Calculated properties

Compound & Space group & System & Functional & Remark & Result \\
\hline
interstitial H near the interface of SiO2 on Si(111) & - & 0.8 Å into the Si from interface 1, bonded to 2 Si at charge +1, bonded to 1 Si at charge -1, Fermi level at the VBM of Si, against H2 molecules & r2SCAN meta-GGA & one site in one model; its depth differs with its charge; not checked against measurements & defect formation energy in charge state -1 2.16 eV \\
the aqueous equilibrium [Mn(C2H7NO)(H2O)4]²⁺ ⇌ [Mn(C2H7NO)(OH)(H2O)3]⁺ + H⁺ & - & ligand, in any protonation state: ethanolamine & r²SCAN-D4/SMD//B3LYP-D4 with no outer waters and a literature proton hydration energy & the same calculation in ωB97M-V/SMD missed its lab check; the method's mean absolute error on like measurements is 4.0 log units & pK_a at 25 °C 10.4 \\
2H-AlN & - & V$_\text{N}$-Ge$_\text{Al}$ pair, charge +1, spin 1/2, about Cs symmetry, nucleus: Al with 4 N at 1.88 to 1.90 Å, 6.17 Å from the atom with the most spin, mean of 2 alike & PBEsol on HSE06 geometries & the isotropic part lacks core polarization & isotropic component of the aluminum-27 hyperfine interaction 11.6 MHz; ²⁷Al dipolar hyperfine coupling b (A$_{∥}$ = a$_{iso}$ + 2b) 1.32 MHz \\
α-Al$_{2}$O$_{3}$ & - & point defect Cu$_\text{i}$, net spin moment: 2 μB for charge +3, 1 μB for charge +2 & r2SCAN meta-GGA & such energies were too low in their lab check & E$_{em}$^vert (e⁻ capture, initial q = +3) 5.48 eV; Franck-Condon photoionization energy for hole release from charge +3 1.67 eV \\
α-cristobalite SiO2(101) with 4.9 single silanols per nm² & - & band of the torsion of OH bonded to Hf (one mode per cell) at the reacting site after the step Hf-O-H* + AlMe3 → Hf-O-AlMe2* + CH4 (earlier: HfCl4 binds at O-H and loses Cl as HCl, then H2O replaces the grafted group's Cl with OH, releasing HCl (three times)), 1.6 nm² cell & r²SCAN+rVV10 & such values missed their lab check in r2SCAN+rVV10; the product may have lower forms; less sure, as it couples to atoms that were held & band position (harmonic approximation) 373 cm⁻¹; harmonic vibrational frequency upon H-to-D isotopic substitution 301 cm⁻¹ \\
amorphous In-Ga-Zn oxide (In:Ga:Zn = 5:1:6) & - & O atom (bonded to 1 In and 3 Zn; 2.25 Å from the defect) at an O vacancy holding one H (charge -1; as H on metal; the missing O was bonded to 4 In; nearest metals In at 1.5 Å, In at 2.1 Å, In at 2.2 Å, In at 2.5 Å and Zn at 3.7 Å) & HSE06 on r²SCAN geometries & such values missed their lab check; a learned potential made the glass; it may ionize in a larger cell; metals trap two of the electrons, and in HSE06 such forms are almost never as stable as charge +1 & nuclear quadrupole coupling constant C_Q of ¹⁷O -2.24 MHz \\
bare silicon (001) surface with a 2×1 reconstruction & - & band of the Ge-Si stretch of SiH3 bonded to Ge (one mode per cell) at the reacting site after the step SiH4(g) → SiH3* + H* (at neighbouring atoms of two dimers in one row (bare Si and bare Ge)), 2.4 nm² surface cell & r²SCAN+rVV10 & the product may have lower forms & average length of the stretching bonds 2.372 Å; longitudinal Cartesian force constant between the bonded atoms 8.5 eV/Å² \\
MgO & Fm$\bar{3}$m, No. 225 & Ti$_\text{Mg}$-B$_\text{Mg}$ pair, charge +1, spin 1, about C1 symmetry, nucleus: Ti with 6 O at 2.08 to 2.25 Å, part of the defect and with the most spin & HSE06 hybrid DFT & transition-metal guests' couplings missed their lab check; much of the isotropic part may be the PAW potential's error; the orbital term is left out, and may be large & ⁴⁷Ti principal hyperfine coupling constant (smallest in magnitude) 22.5 MHz; principal value of A(⁴⁷Ti) with the second-largest magnitude 44.6 MHz; largest-magnitude principal value of the ⁴⁷Ti hyperfine tensor 45.5 MHz; core-polarization contribution to the ⁴⁷Ti isotropic hyperfine coupling 49.6 MHz \\
Si2CN4 & Aea2 & W on Si's site & r2SCAN meta-GGA & this charge state isn't settled & net atomic charge of W from Bader analysis, defect charge state -1 1.74 e \\
W & Im$\bar{3}$m, No. 229 & freestanding (110) thin film (t = 1.12 nm), 5 atomic planes, ordered array of 7 F adatoms per nm² on the upper surface & r2SCAN meta-GGA & not checked against measurements & fluorine adsorption energy ΔE$_{ads}$ per adatom (referenced to ½ F$_{2}$, negative if favorable, without zero-point correction) -4.10 eV \\
bixbyite In2O3 & Ia-3 & Se on O's site, net spin 0 μB at charge +2 and 1 μB at charge +1 & HSE06 hybrid DFT & one charge is never the lowest (negative U); from an extrapolated curve; such barriers missed their lab check, and real ones can be far lower & classical electron trapping barrier from configuration-coordinate potential energy curves, defect charge +2 before capture 0.19 eV; Marcus barrier for electron capture in charge state +2 0.17 eV \\
cyclo-C(CH$_{3}$)(O)CHCCHCH adsorbed on Rh(100) & - & - & rev-vdW-DF2 & - & q$_{ads}$ (Bader) -0.76 e; adsorption-induced work function shift Δφ for a surface area of 1.16 nm² per adsorbate -0.67 eV; highest-frequency harmonic mode of the adsorbate 3057 cm⁻¹ \\